chlorine-passivated Si(100)-2×1 surface with a single Cl on every dimer atom, surface Si atom (bonded to Cl and 3 Si; 1.9 Å below the adsorbate-free surface's top heavy atom) beside reacted Zr(NMe2)4 (split into C6H18ClN3Zr (with Cl from the slab, with no bond to the surface) and C2H6N (on Si)), coverage = 0.85/nm2
functional: r2SCAN+rVV10
remark: other products may be lower
Si-Cl bond distance: 2.07 angstrom
smallest bond length d(Si–Si): 2.34 angstrom
d_max(Si–Si): 2.44 angstrom